Simulation summary

formula, symmetry, functional, remark, total magnetic moment per atom [μB/atom]
Lu2OsIr3, P63/mmc, r2SCAN, -, 0.00
TiNbCu, "P4/nmm, tetragonal", r2SCAN, -, 0.00
metamunirite (sodium vanadium trioxide), -, r²SCAN+rVV10, -, 0.00
NdAg2Zn3, "P6/mmm, hexagonal", r2SCAN, 4f moments left out, 0.00
AgGe15Te8Se8, P1, r2SCAN, -, 0.00
Nb5Se2S2, "C2/m, monoclinic", r2SCAN, -, 0.00
Sc2Ni3IrSi4, "P4mm, tetragonal", r2SCAN, -, 0.00
ScPd15Cu4, "P4/mmm, tetragonal", r2SCAN, -, 0.00
LiIn(CN2)2, "Pbcn, orthorhombic", HSE06, -, 0.00
La3Sn, "Pm-3m, cubic", r2SCAN, the magnetic order is undecided, 0.21
PdSb2O6, "P-31m, trigonal", r2SCAN, -, 0.00
CuMg2InS4, "Pmn21, orthorhombic", r2SCAN, -, 0.00
ilmenite potassium metaantimonate, -, HSE06, -, 0.00
Li4Co2Si3O10, "C2/c, monoclinic", r²SCAN+U, -, 0.00
tetradymite-type Bi2Te2Se, -, vdW-DF-cx, -, 0.00
Ba2PI, "R-3m, rhombohedral", HSEsol, -, 0.00
Al3GeCN3, "Pm, monoclinic", HSE06, -, 0.00
D019 Fe3Ga, -, PBEsol, -, 1.58
Ca9Si5, "P63/m, hexagonal", r2SCAN, -, 0.00
CaGeN, "R-3m, rhombohedral", r2SCAN, -, 0.00
NaLi15Ta16O48, "P-1, triclinic", r²SCANh, -, 0.00
tricesium bismuthide (Cs3Bi), "Fm-3m, cubic", r²SCAN+rVV10, -, 0.00
Tl2HgTe2, Pbam, r²SCAN+rVV10, -, 0.00
Pd72AuSi23, "P1, triclinic", r2SCAN, -, 0.00
Sc5Si4, Pnma, PBEsol, -, 0.00
Zn3P2S8, "C2, monoclinic", r2SCAN, -, 0.00
AcIr2Al2, P4/nmm, r2SCAN, -, 0.00
NaTaSe2, P63/mmc, r²SCAN+rVV10, -, 0.00
HfNi4P2, "P42/mnm, tetragonal", r2SCAN, -, 0.00
ScZn11Al, "C2/m, monoclinic", r2SCAN, -, 0.00
Hf2ZrN, "C2/c, monoclinic", r2SCAN, -, 0.00
Mg4Zn12SeS15, "R3m, rhombohedral", r2SCAN, -, 0.00